{"compound": "Y3GeTe2", "space_group": "Immm", "method": "DFT-PBEsol", "calculated bandgap [eV]": 0.0}